Simulation summary

We ran ωB97M-V//ωB97X-D3(BJ) on gaseous COCl2 (name: carbonyl chloride) (remark: not checked against measurements) and found that its adiabatic electron affinity is 1.20 eV and its anion vertical detachment energy is 3.57 eV. We ran PBE0-D3(BJ)//ωB97X-D3(BJ) on the In(OH)2⁺ + H + 2e⁻ channel in electron ionization of gaseous InH(OH)2 (remark: not checked against measurements) and found that its thermochemical threshold energy at 0 K is 10.46 eV. We ran LAK on r2SCAN geometries on an O atom (bonded to 3 In and 1 Zn; 3.83 Å from the defect) at an O vacancy (charge 0; the missing O was bonded to 3 In and 1 Zn; nearest metals Zn at 1.9 Å, In at 2.0 Å, In at 2.1 Å, In at 2.3 Å and In at 3.7 Å) in amorphous multicomponent oxide with In, Ga and Zn cations in a mole ratio of 4:1:1 (remark: such values missed their lab check; a learned potential made the glass; it may ionize in a larger cell) and found that its quadrupole coupling C_Q of ¹⁷O is -2.70 MHz. When the decomposition of chemisorbed or physisorbed CH2NH2 to surface-bound CH2NH and H on Al/Co-terminated CoAl(110) is calculated with optB88-vdW//rev-vdW-DF2 (remark: not checked against measurements), the reaction energy (each species adsorbed separately) is -0.74 eV. We ran ωB97M-V/SMD//B3LYP-D4 with no outer waters on the aqueous conversion of [Ba(HPO4)(H2O)8] (capped square antiprismatic, singlet, ligand bound by 1 phosphoryl O, protonated at phosphoryl O) to [Ba(HPO4)(H2O)6] (dodecahedral, singlet, ligand bound by 1 phosphoryl O and 1 phosphoryl OH, protonated at coordinated phosphoryl O) (balanced by liquid water; ligand, in any protonation state: phosphate) (remark: not checked against measurements) and found that its standard Gibbs energy change at 25 °C is 6.3 kJ/mol. When the reaction HfCl4 → HfCl3* + Cl* at a full inhibitor layer of butylamine (bound by BuNH2 → C4H10N* + ½ H2; 6.1 per nm²) on clean Cu(111) surface (1.48 nm² supercell) is calculated with r2SCAN+rVV10 (remark: not checked against measurements; an inhibitor lifts off the surface, over an unknown barrier; from a constrained structure, not a true saddle; includes a rearrangement of the surface; the inhibitors move aside, over an unknown barrier), the transition-state energy (relative to the separated reactants) is 0.10 eV, the activation barrier (from the adsorbed state) is 0.40 eV and the shift of the transition-state energy by the inhibitor (inhibited less uninhibited surface, each at its best site) is 1.21 eV. When the polar dissociation of an isolated YO(OH) molecule to YO⁺ and OH⁻ by electron impact is calculated with B2GP-PLYP-D3(BJ)//ωB97X-D3(BJ) (remark: not checked against measurements), the thermochemical threshold energy at 0 K is 8.93 eV. When an O atom (bonded to 1 In and 3 Zn at 1.93 to 2.09 Å) in a-InGaZnO4 obtained at a quenching rate of 270 K ps⁻¹ (quenched structure 7, no defects) is calculated with r2SCAN meta-GGA (remark: such values missed their lab check; a learned potential made the glass), the quadrupole coupling C_Q of ¹⁷O is 2.77 MHz and the field-gradient asymmetry η is 0.74. We ran HSE06 ΔSCF on a Ga atom (bonded to 1 O at 1.93 Å and 3 As at 2.43 to 2.61 Å; bonded to the added O; 2.1 Å into the In0.5Ga0.5As from the interface) at O on As's site with added H (charge +2; 3.0 Å into the In0.5Ga0.5As from the interface) in a stack of As-terminated In0.5Ga0.5As(001)/Al2O3 heterostructure (remark: atoms' shifts narrowly missed their lab check; one small model of the interface; the alloy is an ordered stand-in) and found that its core-level Ga 2p binding-energy shift (relative to the same atom without the defect) is 0.67 eV. We ran r2SCAN meta-GGA on a Pd_i center in α-gallium nitride (remark: the spin is unsure; a lower state may be missing) and found that its unpaired electrons (charge +3) is 1, its unpaired electrons (charge +2) is 2, its unpaired electrons (charge +1) is 1, its unpaired electrons (charge 0) is 0.0, its local moment on the Pd atom (charge +3, in its PAW sphere) is 0.41 μB and its local moment on the Pd atom (charge +2, in its PAW sphere) is 0.87 μB. When Mo(321) with adsorbed BH2I is calculated with detailed balance with unit sticking on r2SCAN+rVV10//rev-vdW-DF2 (remark: the same calculation in rev-vdW-DF2 missed its lab check on binding energies), the log10 of the desorption rate constant in s⁻¹ (200 °C) is -21.5, the log10 of the desorption rate constant in s⁻¹ (300 °C) is -14.8 and the log10 of the desorption rate constant in s⁻¹ (400 °C) is -10.2. We ran transition-state theory on optB88-vdW//r2SCAN+rVV10 on the reaction O-H* + MoO2Br2 → O-MoO2Br* + HBr on a-Al2O3 with an OH site density of 7.2 sites/nm² (10 Pa gas pressure, 1.11 nm² cell) (remark: r2SCAN+rVV10 missed its lab check on sticking probabilities; one patch of a glass that a learned potential made; other bonds change too; the slab has a lower form) and found that its log10 of the reverse rate constant in s⁻¹ (250 °C) is 8.1 and its log10 of the reaction probability per collision (250 °C) is 0.0.